Compound & Space group & System & Method & Remark & Thermodynamic transition level ε(0/-1) relative to the valence band maximum at a hydrostatic volumetric strain of +1.5% [eV] & (0/-1) charge transition level above the VBM at -1% strain under uniaxial stress along [110], most favorable defect orientation [eV] & (0/-1) charge transition level above the VBM at +1% strain under uniaxial stress along [110], most favorable defect orientation [eV] \\
\hline
cubic boron arsenide & F-43m & (Be_{B}–V_{B}) defect complex, in its lowest form at each charge & HSE06 hybrid DFT & the spin is unsure; not checked against measurements & 0.440 & 0.316 & 0.382 \\